Simulation summary

HCOOH on the (110) surface of molybdenum precovered with 5.3 chlorine atoms per nm², cell cross-section 1.12 nm^2
functional: rev-vdW-DF2
remark: the layer rearranges into a higher form than its reference, and a lower one may exist
d(O_ads–Mo_surf), shortest: 2.10 angstrom
d(C_ads–Mo_surf), shortest: 2.43 angstrom
d_max(O-C) within the adsorbate: 1.47 angstrom
d(C–H) in the adsorbate: 1.10 angstrom
d(O–H) in the adsorbate: 0.98 angstrom